Calculated properties

Formula; Symmetry; Theory; Result
orthorhombic CaZrO3 (calcium zirconium oxide); Pnma; r2SCAN+SOC; "valence spin splitting 0.00 meV; valence spin splitting coefficient α 0.00 eV Å; conduction spin splitting 0.00 meV; conduction spin splitting coefficient α 0.00 eV Å"
monoclinic Ba4SbAsCl2; P2/m; r2SCAN+SOC; "valence spin splitting 0.00 meV; valence spin splitting coefficient α 0.00 eV Å; conduction spin splitting 0.00 meV; conduction spin splitting coefficient α 0.00 eV Å"
tetragonal sodium palladium hydride (Na2PdH4); I4/mmm; r2SCAN+SOC; "valence spin splitting 0.00 meV; valence spin splitting coefficient α 0.00 eV Å; conduction spin splitting 0.00 meV; conduction spin splitting coefficient α 0.00 eV Å"
monoclinic AgInW2O8 (silver indium tungsten oxide); C2/c; r2SCAN+SOC; "valence spin splitting 0.00 meV; valence spin splitting coefficient α 0.00 eV Å; conduction spin splitting 0.00 meV; conduction spin splitting coefficient α 0.00 eV Å"
CaSi(BO3)2; R-3; r2SCAN+SOC; "valence spin splitting 0.00 meV; valence spin splitting coefficient α 0.00 eV Å; conduction spin splitting 0.00 meV; conduction spin splitting coefficient α 0.00 eV Å"
monoclinic francium copper gold sulfide (FrCuAu2S2); C2/m; r2SCAN+SOC; "valence spin splitting 0.00 meV; valence spin splitting coefficient α 0.00 eV Å; conduction spin splitting 0.00 meV; conduction spin splitting coefficient α 0.00 eV Å"
C16H13NO5; P-1; r2SCAN+SOC; "valence spin splitting 0.00 meV; valence spin splitting coefficient α 0.00 eV Å; conduction spin splitting 0.00 meV; conduction spin splitting coefficient α 0.00 eV Å"
orthorhombic lanthanum bismuth oxide (La3BiO7); Cmcm; r2SCAN+SOC; "valence spin splitting 0.00 meV; valence spin splitting coefficient α 0.00 eV Å; conduction spin splitting 0.00 meV; conduction spin splitting coefficient α 0.00 eV Å"
monoclinic Sr(BrO3)2·H2O; C2/c; r2SCAN+SOC; "valence spin splitting 0.00 meV; valence spin splitting coefficient α 0.00 eV Å; conduction spin splitting 0.00 meV; conduction spin splitting coefficient α 0.00 eV Å"
monoclinic KSbI4; C2/m; r2SCAN+SOC; "valence spin splitting 0.00 meV; valence spin splitting coefficient α 0.00 eV Å; conduction spin splitting 0.00 meV; conduction spin splitting coefficient α 0.00 eV Å"
rhombohedral Rb6GeBr8; R-3; r2SCAN+SOC; "valence spin splitting 0.00 meV; valence spin splitting coefficient α 0.00 eV Å; conduction split off energy 0.13 eV; conduction spin splitting 0.00 meV; conduction spin splitting coefficient α 0.00 eV Å"
tetragonal ZnCa2O2Br2; I4/mmm; r2SCAN+SOC; "valence spin splitting 0.00 meV; valence spin splitting coefficient α 0.00 eV Å; conduction spin splitting 0.00 meV; conduction spin splitting coefficient α 0.00 eV Å"
monoclinic CeCs2I4Br2; C2/m; r2SCAN+SOC; "valence spin splitting 0.00 meV; valence spin splitting coefficient α 0.00 eV Å; conduction spin splitting 0.00 meV; conduction spin splitting coefficient α 0.00 eV Å"
orthorhombic Sn3O2F2; Pnma; r2SCAN+SOC; "valence spin splitting 0.00 meV; valence spin splitting coefficient α 0.00 eV Å; conduction spin splitting 0.00 meV; conduction spin splitting coefficient α 0.00 eV Å"
monoclinic rubidium calcium tin sulfide (Rb2CaSn2S4); C2/m; r2SCAN+SOC; "valence spin splitting 0.00 meV; valence spin splitting coefficient α 0.00 eV Å; conduction spin splitting 0.00 meV; conduction spin splitting coefficient α 0.00 eV Å"
orthorhombic potassium tin iridium chloride (K3SnIrCl8); Pmn21; r2SCAN+SOC; "valence spin splitting 4 meV; valence spin splitting coefficient α 0.06 eV Å; conduction spin splitting 6 meV; conduction spin splitting coefficient α 0.10 eV Å"